DFT results

r2SCAN predicts that Al5 Co4 Pt1 in P4/mmm, No. 123 (+1.6% biaxial strain parallel to (001)) has an εzz (z normal to the (001) plane) of -1.668 %.
PBEsol gives Al2 Fe1 Ir2 Mn1 Nb2 in P-4m2, No. 115 (+0.75% biaxial strain parallel to (001)) an εzz (z normal to the (001) plane) of -0.783 %.
PBEsol predicts that Co1 Fe5 Ni2 in I4/mmm, No. 139 (+1% biaxial strain parallel to (001)) has an εzz (z normal to the (001) plane) of -1.075 %.
HSE06 gives Tl2VSCl5 in I4mm (+1% biaxial strain in the (001) plane) an εzz (z normal to the (001) plane) of -1.219 %.
r2SCAN gives Ba2 S6 Sn1 Ti1 in P4mm, No. 99 (-0.8% biaxial strain parallel to (001)) an εzz (z normal to the (001) plane) of 1.590 %.
r2SCAN gives In5 Ni1 in I4/mcm, No. 140 (-1.5% biaxial strain parallel to (001)) an εzz (z normal to the (001) plane) of 1.852 %.
r2SCAN gives Mo1 Pd4 in I4/m, No. 87 (+2% biaxial strain parallel to (001)) an εzz (z normal to the (001) plane) of -2.508 %.
PBEsol gives Ni5 Pt4 in I4/mmm, No. 139 (-0.8% biaxial strain parallel to (001)) an εzz (z normal to the (001) plane) of 0.983 %.